Calculated properties

We ran r2SCAN meta-GGA on Pa5Zr (space group C2/m) and found that its intensity reflection coefficient at 450 nm is 67 %, its intensity reflection coefficient at 550 nm is 72 %, its intensity reflection coefficient at 633 nm is 75 % and its intensity reflection coefficient at 650 nm is 76 %.